Calculated properties

formula  space group  functional  result
WMoAl10  P312  PET-OMat-S (machine-learned potential)  V/N 15 Å³/atom
Zr2NO  R-3m, No. 166  DFT (PBE)  D(E) averaged from about 0.2 eV below to about 0.2 eV above E_F 0.385 states/eV per atom; mean Fermi speed 7.131 10⁵ m/s